DFT results

Crystal  Space group  Theory  Result
KScBr4  P2/c, No. 13  PET-MAD, harmonic (on a structure that the potential relaxed and DFT didn't)  MLIP-predicted lowest ω_opt(Γ) (< 0 if imaginary) 11 cm-1; ML-potential frequency of the top Gamma-point phonon excluding the LO shift 279 cm-1; phonon ω_min over cell-doubling q (ML potential, < 0 if imaginary) -5 cm-1; MLIP maximum phonon frequency 308 cm-1
CaBe2O3  Cmc21  a learned potential, harmonic, on a structure that the potential relaxed and DFT didn't  MLIP-predicted lowest ω_opt(Γ) (< 0 if imaginary) 160 cm-1; ML-potential frequency of the top Gamma-point phonon excluding the LO shift 893 cm-1; phonon ω_min over cell-doubling q (ML potential, < 0 if imaginary) -68 cm-1; MLIP minimum phonon frequency ω_min (negative if imaginary, otherwise 0) -68 cm-1; MLIP maximum phonon frequency 1011 cm-1